| Compound | System | Method | Remark | Result |
|---|---|---|---|---|
| MoF2* + H* -> MoF* + HF* on Mo (111) | - | harmonic transition-state theory on RPBE//rev-vdW-DF2 | - | log10(k_f/s⁻¹) at 200 °C, per site at unit coverages -4.1; log10(k_f/s⁻¹) at 300 °C, per site at unit coverages -1.0; log10(k_f/s⁻¹) at 400 °C, per site at unit coverages 1.2; common logarithm of the rate constant of the back reaction in s⁻¹ per site, at 300 °C and unit coverages 12.3 |
| CH3C(CH3)NH2(ads) → CH3C(CH3)NH(ads) + H(ads) on the Rh(111) surface | - | harmonic transition-state theory on r²SCAN+rVV10//rev-vdW-DF2 | the same calculation in rev-vdW-DF2 missed its lab check on barriers; the slab's lower magnetic state isn't used | log10 of the forward rate constant in s⁻¹ at 200 °C 1.6; log10 of the forward rate constant in s⁻¹ at 300 °C 3.6; log10 of the forward rate constant in s⁻¹ at 400 °C 5.0; common logarithm of the rate constant of the back reaction in s⁻¹ per site, at 300 °C and unit coverages 1.3 |
| CHCHCH(O)CHCCC(ads) → CCHCH(O)CHCCC(ads) + H(ads) on the Ru(10-11) surface | - | harmonic transition-state theory on r²SCAN+rVV10//rev-vdW-DF2 | the same calculation in rev-vdW-DF2 missed its lab check on barriers | log10 of the forward rate constant in s⁻¹ at 200 °C 11.4; log10 of the forward rate constant in s⁻¹ at 300 °C 11.7; log10 of the forward rate constant in s⁻¹ at 400 °C 12.0; common logarithm of the rate constant of the back reaction in s⁻¹ per site, at 300 °C and unit coverages 3.5 |
| surface reaction IrO(chd)(ads) → IrO(ads) + chd(ads) on Ir(211) | chd: 1,3-cyclohexadiene | harmonic transition-state theory on r²SCAN+rVV10//rev-vdW-DF2 | the same calculation in rev-vdW-DF2 missed its lab check on barriers; DFT didn't follow the whole path | log10 of the forward rate constant in s⁻¹ at 200 °C 12.0; log10 of the forward rate constant in s⁻¹ at 300 °C 12.1; log10 of the forward rate constant in s⁻¹ at 400 °C 12.2; common logarithm of the rate constant of the back reaction in s⁻¹ per site, at 300 °C and unit coverages 1.2 |